electron-attachment-induced NH2 loss from gas-phase SiCl(NH2)3 giving SiCl(NH2)2⁻ by PBE0-D3(BJ)//ωB97X-D3(BJ) (remark: not checked against measurements) -> thermochemical threshold energy at 0 K 3.14 eV
4H-SiC (P63mc), Mn on Si's site, 4H polytype, quasi-cubic (k) Si site, charge +1, 2 unpaired electrons, no free-carrier scattering, 1e20 defects/cm³ by r²SCAN + T-matrix and Boltzmann transport (remark: this method missed its lab check on dopants that give free carriers; the defect's scattering is probably a little low; leaves out scattering by the defect's spin or reorientation) -> mean phonon-defect scattering rate (2 THz) 0.16 ns⁻¹, mean phonon-defect scattering rate (3 THz) 0.93 ns⁻¹, mean phonon-defect scattering rate (4 THz) 4.0 ns⁻¹, mean phonon-defect scattering rate (6 THz) 120 ns⁻¹, mean phonon-defect scattering rate (8 THz) 120 ns⁻¹, mean phonon-defect scattering rate (12 THz) 72 ns⁻¹
NiSi (Pnma, No. 62), C randomly substituted for Si, Si-site fraction 12%, overall site fraction 6.2/100, no phonons, direction-averaged by PBEsol + Kubo-Greenwood (remark: not checked against measurements; over 15% unsure, as the sampled cells differ) -> residual resistivity 56.7 μΩ cm, residual resistivity per defect concentration 9.1 μΩ cm per % of sites
RuO adsorbed on the (100) facet of RuAl with Al as the terminating layer by RPBE//rev-vdW-DF2 (remark: the same calculation in rev-vdW-DF2 missed its lab check) -> formation energy (against Ru(s), H2O(g) and H2(g)) 0.85 eV
amorphous In-Ga-Zn oxide (In:Ga:Zn = 2:1:1), O atom (bonded to 2 In, 1 Ga and 1 Zn at 1.89 to 2.49 Å), defect-free, quenched sample 7 by HSE06 on r²SCAN geometries (remark: such values missed their lab check; a learned potential made the glass) -> quadrupole coupling C_Q of ¹⁷O 5.20 MHz
rutile TiO2 with 1 Ti replaced by Si in a supercell of 8 formula units, (101) film coherently strained to IrO2, space group P-1, ideal rutile axes by PBEsol on r²SCAN+rVV10 geometries (remark: not checked against measurements) -> mean Born effective charge of Ti along a 6.02 e, mean Born effective charge of Ti along b 5.78 e, mean Born effective charge of Ti along c 7.22 e, mean Born effective charge of Si along a 4.77 e, mean Born effective charge of Si along b 4.64 e, mean Born effective charge of Si along c 5.33 e
monoclinic HfO2, Au atom occupying a Hf lattice site, spin-polarized, total moment 1 μB at charge state 0 and 0 μB at charge state -1 by DFT-HSE06 (remark: one charge is never the lowest (negative U); such barriers missed their lab check, and real ones can be far lower) -> classical capture barrier from the configuration-coordinate curves (electron capture at charge 0) 1.58 eV
reaction SiH2(OH)-SiH2F + H2O (Si-Si cleavage, aqueous, Si cluster model), neat H₂O, associative path, 3 added explicit H₂O by ωB97M-V/C-PCM//B3LYP-D4 (remark: this method missed its lab check) -> Gibbs energy barrier at 25 °C (largest rise from the reactants or any minimum reached first) 108.4 kJ/mol, log10 of the Eyring rate per bond in s⁻¹ (25 °C, in pure water) -6.2
Mo/Mo via interface, bcc (110) on both sides, with 3.6 H atoms/nm² at the interface, layers listed bottom to top, close-packed directions aligned by DFT-r2SCAN (remark: this method missed its lab check; an idealized interface) -> work of separation (at the weakest cut) 5.29 J/m²
IrH(CO)2 adsorbed on Ir(111) by rev-vdW-DF2 -> net Bader charge on the adsorbate 0.06 e, work function change on adsorption (one adsorbate per 1.03 nm²) -0.14 eV, highest harmonic wavenumber of the adsorbate 2038 cm-1
diamond cubic Si (Fd-3m, No. 227), complex formed by Sn at a substitutional site and N at an interstitial site, charge 0, spin 1/2, about Cs symmetry, nucleus: Si with 1 N at 1.73 Å and 3 Si at 2.29 to 2.65 Å, with the most spin by PBEsol on HSE06 geometries (remark: sensitive to the k-mesh) -> net spin on the atom (in its Voronoi cell) 0.236 electrons
lanthanum-doped zinc blende GaN, 33.3 at.% on the cation sublattice, relaxed lattice parameters and positions (zero stress), one Ga32La16N48 SQS, no configurational averaging by HSE06 on r²SCAN+rVV10 geometries (remark: this method missed its lab check) -> computed band gap (counting any defect levels) 2.52 eV
gas-phase reaction GeH3(tBu) → GeH2 + isobutane by transition-state theory on r²SCAN-D4//PBE0-D3(BJ) (remark: not checked against measurements) -> log10 of the high-pressure rate constant in s⁻¹ (200 °C) -10.7, log10 of the high-pressure rate constant in s⁻¹ (300 °C) -6.4, log10 of the high-pressure rate constant in s⁻¹ (400 °C) -3.3
gas-phase ligand exchange Ni(CH2CHCH2)Cp + SiH2Cl2 → NiCpCl + SiH2ClCH2CHCH2 by transition-state theory with Eckart tunneling on PW6B95-D3(BJ)//ωB97X-D3(BJ) (remark: not checked against measurements; needs a change of spin, so may be far slower) -> log10 of the rate constant in cm³ molecule⁻¹ s⁻¹ (100 °C, triplet path, high-pressure limit) -24.9, log10 of the rate constant in cm³ molecule⁻¹ s⁻¹ (200 °C, triplet path, high-pressure limit) -22.7, log10 of the rate constant in cm³ molecule⁻¹ s⁻¹ (300 °C, triplet path, high-pressure limit) -21.2, log10 of the rate constant in cm³ molecule⁻¹ s⁻¹ (400 °C, triplet path, high-pressure limit) -20.2
polar orthorhombic (space group No. 29) Hf0.5Zr0.5O2 co-substituted with La (6.25% of cation sites) and Ti (3.12% of cation sites) plus compensating O-site vacancies (1.56% of O sites), unstressed, a single quasi-random Zr15Hf14La2TiO63 supercell, uniform P reversal in which polar and spacer layers trade places by DFT-PBEsol (remark: the same calculation in r2SCAN+rVV10 missed its lab check; real films switch at far lower fields) -> intrinsic coercive field from the path's steepest slope (forward) 9.2 MV/cm, intrinsic coercive field from the path's steepest slope (backward) 9.4 MV/cm
amorphous In-Ga oxide (In:Ga = 3:1), In atom (bonded to 5 O at 2.05 to 2.30 Å), defect-free, quenched sample 4 by HSE06 on r²SCAN geometries (remark: such values missed their lab check, which had only other elements; a learned potential made the glass) -> quadrupole coupling C_Q of ¹¹⁵In -157 MHz
gaseous Si(SH)3, name: tris(sulfanyl)silicon by ωB97X-D3(BJ) -> Hirshfeld charge on the Si atom 0.17 e, Hirshfeld charge on each sulfanyl ligand -0.06 e, Hirshfeld spin population on the Si atom 0.60, Hirshfeld spin population on each sulfanyl ligand 0.13
gaseous Hf(NH2)2(NMe2), name: diamido(dimethylamido)hafnium by binary-encounter-Bethe (BEB) theory on Hartree-Fock orbitals with an ωB97M-V threshold (remark: not checked against measurements; Hartree-Fock's electronic state may differ from DFT's) -> total electron-impact ionization cross section at 50 eV 17.1 Å², total electron-impact ionization cross section at 70 eV 18.0 Å², total electron-impact ionization cross section at 100 eV 17.4 Å², total electron-impact ionization cross section at 200 eV 13.8 Å², total electron-impact ionization cross section at 500 eV 8.11 Å², total electron-impact ionization cross section at 1000 eV 4.92 Å²
tetragonal (P42/nmc) HfO2:Al with Al at a cation-site fraction of 12.5% and compensating V_O at an O-site fraction of 3.12%, in-plane lattice fixed to the polar phase's (001) plane at 0% biaxial strain, most stable orientation of this phase, one Hf28Al4O62 special quasirandom structure by DFT (LDA) (remark: not checked against measurements; the tetragonal cell is distorted, and is tetragonal only on average) -> shortest edge of the pseudocubic cell 4.937 Å, middle edge of the pseudocubic cell 4.982 Å, longest edge of the pseudocubic cell 5.182 Å
isolated neutral Cl–As atom pair, ΔE = E_pair − ΣE_atom, lowest electronic state identified by scalar-relativistic CCSD(T) (remark: not checked against measurements) -> interaction energy (0.9 Å apart) 146.1 eV, interaction energy (1 Å apart) 97.00 eV, interaction energy (1.1 Å apart) 63.53 eV, interaction energy (1.2 Å apart) 40.47 eV, interaction energy (1.3 Å apart) 24.83 eV, interaction energy (1.4 Å apart) 14.43 eV
V_O with added H near the a-HfO2/a-In2O3 interface, z = 5.4 Å into amorphous HfO2, with z = 0 at interface 1 by HISS (remark: one site in one model; one charge is only metastable; the passivant doesn't stay bonded at the defect; includes a wider rearrangement of the stack; the same calculation in HSE06 missed its lab check) -> transition level above valence band of amorphous In2O3 (+3/+1) 3.99 eV
freestanding Hf0.5Zr0.5O2 membrane with (101) faces and 5 cation layers, derived from the tetragonal P42/nmc polymorph, indexing cell: 3.6 × 3.6 × 5.2 Å, cation order: alternating Hf/Zr planes, H2O coverage: 2 per 45 Å² cell on each face by one-shot HSE06 on r²SCAN+rVV10 orbitals and geometries (remark: not checked against measurements; it may have no barrier to the lower form; sensitive to the arrangement of H; only metastable) -> change in ionisation energy from the bare film (from the bulk band edge, mean of both faces) -0.56 eV
I in place of one N atom in the top plane of the TiN(100) surface, relaxed I position: off-site by RPBE on rescaled rev-vdW-DF2 geometries (remark: the same calculation in rev-vdW-DF2 missed its lab check on pure metals; run without spin, though it may be magnetic) -> substitution energy (I taken from gaseous HI minus ½ H2, N returned to gaseous NH3 minus 3/2 H2) -0.62 eV
surface reaction W(C2H5)Cl4_ads → W(C2H4)Cl4_ads + H_ads on single-crystal W(110) by r²SCAN+rVV10//rev-vdW-DF2 (remark: the same calculation in rev-vdW-DF2 missed its lab check) -> activation barrier from the adsorbed reactant 0.81 eV
Mo on Se's site in free-standing monolayer 2H-MoSe2 by r²SCAN+rVV10 (remark: such values missed their lab check) -> transition level above valence band (+1/0) 0.31 eV, transition level below conduction band (+1/0) 1.26 eV, transition level relative to the vacuum level (+1/0) -5.27 eV, transition level above valence band (0/-1) 1.22 eV, transition level below conduction band (0/-1) 0.35 eV, transition level relative to the vacuum level (0/-1) -4.36 eV
V2N (P-31m), Ru on N's site, the lowest of the inequivalent sites, rich limits set by the pure elements or spontaneous vacancies, ignoring other compounds by PBEsol on r²SCAN geometries (remark: not checked against measurements) -> solution energy (V-rich, Ru from bulk Ru) 3.62 eV, solution energy (N-rich, Ru from bulk Ru) 6.99 eV
tetragonal HfO2:Si (P42/nmc, Si at 9.38% of cations), relaxed lattice parameters and positions (zero stress), one Hf29Si3O64 SQS, no configurational averaging by r²SCAN+rVV10 (remark: the tetragonal cell is distorted, and is tetragonal only on average) -> effective coordination number of Si 4.0, mean bond length of Si 1.666 Å, effective coordination number of Hf 6.3, mean bond length of Hf 2.117 Å, effective coordination number of O 2.8, mean bond length of O 2.033 Å
wurtzite GaN (P63mc), K on Ga's site, net spin 1 μB at charge -1 and 0 μB at charge -2 by DD-r²SCAN -> transition level above valence band (-1/-2) 1.89 eV, transition level below conduction band (-1/-2) 1.80 eV
amorphous InGaZnO4 with a surface OH density of 6.9 nm⁻², Si atom (bonded to 4 F, and to O of the surface) of intact adsorbed SiF4, adsorbed at a surface density of 0.86 × 10¹⁴ per cm² by r²SCAN ΔSCF on r²SCAN+rVV10 geometries (remark: not checked against measurements; one small patch, and a learned potential made the glass; the surface is metastable, as it has a lower form; a bond of the surface opens) -> core-level Si 2p3/2 binding-energy shift (relative to Si bonded to 4 F in gaseous SiF4) -3.25 eV, initial-state part of the Si 2p3/2 shift (relative to Si bonded to 4 F in gaseous SiF4) -1.30 eV, final-state (screening) part of the Si 2p3/2 shift (relative to Si bonded to 4 F in gaseous SiF4) -1.95 eV
anatase TiO2, vacancy on the Ti sublattice, charge -1, spin 1/2, about Cs symmetry, nucleus: O with 1 O at 1.31 Å and 1 Ti at 2.04 Å, part of the defect and with the most spin by DD-PBE0 on HSE06 geometries (remark: this charge is never the stable one; the state is in doubt; the sign means little, as η is near 1) -> quadrupole coupling eQVzz/h of ¹⁷O 13.1 MHz
one extra H2O molecule (intact or dissociated into two OH groups) in amorphous In-Ga-Zn-O (In:Ga:Zn = 2:3:1), at a site beside a void where it rests at charge 0 as two hydroxyls, with O bonded to Ga at 2.08 Å, In at 2.20 Å, In at 2.36 Å, and O bonded to In at 2.11 Å, In at 2.22 Å, Fermi level at the conduction band minimum, against water vapour by HSE06 (relaxed in HSE06) (remark: a learned potential made the glass; not checked against measurements, and a related check on crystals missed; without dispersion; one site in one model) -> formation energy (charge 0) -0.59 eV
N penetration into IrAl(110) (Al/Ir termination), 2.0 N/nm², most stable site at depth ≤ 2.15 Å → most stable site at 2.15–4.3 Å depth by r²SCAN+rVV10 on rescaled rev-vdW-DF2 geometries (remark: not checked against measurements) -> overall barrier (without zero-point energy) 1.32 eV